{"compound": "Pt2SSe7Sn2", "space_group": "Cm, monoclinic", "system": "2D sheet, 1 layer", "method": "DFT-HSE06", "remark": "doubtful", "E_vac − E_VBM [eV]": 6.14}
{"compound": "Cd4Te5Zn(0 1 0) surface", "space_group": "Cm, monoclinic", "system": "6.8 Å film", "method": "DFT-PBEsol", "E_vac − E_VBM [eV]": 5.24}
{"compound": "Ba5S6Sn(0 1 0) surface", "space_group": "C2/m, monoclinic", "system": "6.6 Å film", "method": "DFT-r2SCAN", "E_vac − E_VBM [eV]": 2.87}
{"compound": "BaSn2Te3(11-20) surface", "space_group": "P-3m1, trigonal", "system": "9.2 Å film", "method": "mBEEF", "E_vac − E_VBM [eV]": 4.26}